Calculated properties

r2SCAN+rVV10 run on CoB(210) on Pb2ZrTiO6(110) [perovskite (100)] (remark: this method failed a lab check: work of separation) finished: work of separation per unit area = 1.59 J m⁻²
r2SCAN+rVV10 run on δ-NbN(100) on AuBr(001) (remark: this method failed a lab check: work of separation) finished: work of separation per unit area = 0.71 J m⁻²
r2SCAN+rVV10 run on Fm-3m Ir(111) on Cmcm Al2TiO5(010) (remark: this method failed a lab check: work of separation) finished: work of separation per unit area = 1.21 J m⁻²
r2SCAN+rVV10 run on TiGe2(010) on CoSi2(111) finished: work of separation per unit area = 2.08 J m⁻², shortest nearest-neighbor distance across the interface = 2.28 Å, work function of TiGe2 minus that of CoSi2 = -0.53 eV
r2SCAN+rVV10 run on Ho2O2Se(0001) on ZrS2(0001) finished: work of separation per unit area = 0.53 J m⁻², shortest nearest-neighbor distance across the interface = 3.07 Å, interface dipole Δ = -0.79 eV
r2SCAN+rVV10 run on R3m InSe(0001) on P6322 BaAl2O4(0001) finished: work of separation per unit area = 0.33 J m⁻², shortest nearest-neighbor distance across the interface = 2.89 Å, interface dipole Δ = -0.42 eV
r2SCAN+rVV10 run on TmTl(110) on RbCaF3(110) (remark: this method failed a lab check: work of separation) finished: work of separation per unit area = 1.18 J m⁻²
r2SCAN+rVV10 run on zinc blende-structured BN(110) with a CuPd(110) overlayer (remark: this method failed its lab check) finished: interface separation energy = 1.54 J m⁻², work of adhesion (limited to the metal's work of cohesion) = 1.54 J m⁻², contact angle = 102 degrees
r2SCAN+rVV10 run on rhombohedral MoS2(0001) on Bi2Te2Se(0001) finished: work of separation per unit area = 0.26 J m⁻², shortest nearest-neighbor distance across the interface = 3.47 Å, interface dipole Δ = 0.14 eV
r2SCAN+rVV10 run on P-6m2 LiPd(10-11) on P213 PtAl(100) finished: work of separation per unit area = 2.53 J m⁻², shortest nearest-neighbor distance across the interface = 2.43 Å, work function of LiPd minus that of PtAl = -0.88 eV
r2SCAN+rVV10 run on Fm-3m LaP(100) on Fm-3m MgO(100) finished: work of separation per unit area = 0.59 J m⁻², shortest nearest-neighbor distance across the interface = 2.85 Å, interface dipole Δ = 0.69 eV
r2SCAN+rVV10 run on Ti2N(111) with a Pb(001) overlayer finished: interface separation energy = 1.49 J m⁻², work of adhesion (limited to the metal's work of cohesion) = 0.93 J m⁻², contact angle = 0 degrees, interfacial spacing d = 2.45 Å
r2SCAN+rVV10 run on BeO(11-20) on Te(10-10) finished: work of separation per unit area = 0.27 J m⁻², shortest nearest-neighbor distance across the interface = 3.15 Å, interface dipole Δ = 0.08 eV
r2SCAN+rVV10 run on P6/mmm TaB2(10-11) on Cmce Ba5Sb4(201) (remark: this method failed a lab check: work of separation) finished: work of separation per unit area = 1.34 J m⁻²
r2SCAN+rVV10 run on Cmcm MgTi2O5(001) on R-3m YOF(0001) finished: work of separation per unit area = 0.63 J m⁻², shortest nearest-neighbor distance across the interface = 1.96 Å, interface dipole Δ = -0.39 eV
r2SCAN+rVV10 run on P63/mmc Ti2AlC(0001) on P4/mbm Hf3Ge2(100) finished: work of separation per unit area = 3.43 J m⁻², shortest nearest-neighbor distance across the interface = 2.51 Å, work function of Ti2AlC minus that of Hf3Ge2 = 0.64 eV
r2SCAN+rVV10 run on P63/mmc NiSb(10-10) on Pnna GeAsSe(001) (remark: this method failed a lab check: work of separation) finished: work of separation per unit area = 0.28 J m⁻²
r2SCAN+rVV10 run on P21/c LaTaO4(100) on F-43m ZnS(110) finished: work of separation per unit area = 1.05 J m⁻², shortest nearest-neighbor distance across the interface = 1.99 Å, interface dipole Δ = -2.36 eV
r2SCAN+rVV10 run on ε-GaSe(0001) on MgSe(100) finished: work of separation per unit area = 0.24 J m⁻², shortest nearest-neighbor distance across the interface = 3.61 Å, interface dipole Δ = -0.05 eV
r2SCAN+rVV10 run on Pnma Ca2Ge(011) on I-42d CuGaS2(110) finished: work of separation per unit area = 1.36 J m⁻², shortest nearest-neighbor distance across the interface = 2.39 Å, interface dipole Δ = -1.87 eV
r2SCAN+rVV10 run on Ta(110) on IrO2(110) (rutile structure) (remark: this method failed its lab check) finished: interface separation energy = 5.04 J m⁻², work of adhesion (limited to the metal's work of cohesion) = 5.04 J m⁻², contact angle = 40 degrees
r2SCAN+rVV10 run on bilayer LuHCl finished: separation energy per unit area = 0.239 J m⁻², tangential interface stiffness (Kt) = 12.5 GPa/nm, vertical gap between the layers' outermost atomic centres = 3.002 Å
r2SCAN+rVV10 run on AlN(11-20) on trigonal Si3N4(10-10) finished: work of separation per unit area = 2.51 J m⁻², shortest nearest-neighbor distance across the interface = 1.52 Å, interface dipole Δ = -2.14 eV
r2SCAN+rVV10 run on Pnma PbCl2(100) on Fm-3m BaSe(100) finished: work of separation per unit area = 0.56 J m⁻², shortest nearest-neighbor distance across the interface = 2.95 Å, interface dipole Δ = 2.43 eV
r2SCAN+rVV10 run on RuO2(101) on BaSiO3(001) (remark: this method failed a lab check: work of separation) finished: work of separation per unit area = 1.06 J m⁻²
r2SCAN+rVV10 run on RuB2(110) on InGaSb2(100) [zincblende (110)] (remark: this method failed a lab check: work of separation) finished: work of separation per unit area = 1.52 J m⁻²
r2SCAN+rVV10 run on CoGa3(001) on In4Te3(010) (remark: this method failed a lab check: work of separation) finished: work of separation per unit area = 1.23 J m⁻²
r2SCAN+rVV10 run on Ta2C(0001) with a Zn(0001) overlayer finished: interface separation energy = 3.43 J m⁻², work of adhesion (limited to the metal's work of cohesion) = 1.15 J m⁻², contact angle = 0 degrees, interfacial spacing d = 2.12 Å
r2SCAN+rVV10 run on NiAl(110) on CaF2(110) (fluorite structure) (remark: this method failed a lab check: a work of adhesion's change between two substrates) finished: interface separation energy = 0.69 J m⁻², work of adhesion (limited to the metal's work of cohesion) = 0.69 J m⁻², contact angle = 131 degrees
r2SCAN+rVV10 run on AlSb(110) on LaOS(201) finished: work of separation per unit area = 1.03 J m⁻², shortest nearest-neighbor distance across the interface = 1.76 Å, interface dipole Δ = 1.57 eV
r2SCAN+rVV10 run on Sr-terminated SrMoO3(001) with a Cu(111) overlayer finished: interface separation energy = 1.35 J m⁻², work of adhesion (limited to the metal's work of cohesion) = 1.35 J m⁻², contact angle = 106 degrees
r2SCAN+rVV10 run on SnO(001) with a Rh(111) overlayer (remark: this method failed its lab check) finished: interface separation energy = 2.25 J m⁻², work of adhesion (limited to the metal's work of cohesion) = 2.25 J m⁻², contact angle = 99 degrees